Q: What does DFT (LDA) give for Zr2ZnAl [Amm2] (remark: doubtful: it includes the strain energy of another functional's geometry)?
A: The formation energy is -0.35 eV/atom.

Task: estimate the mBEEF result for the (010) facet of Zn2CaRb2S4 [C2/m] (7.9 Å thick film).
Answer: ionization potential 4.64 eV